Compound	Symmetry	Functional	Energy of formation [eV/atom]
La2FeTiSiN3	P2_1/m	r2SCAN meta-GGA	-1.33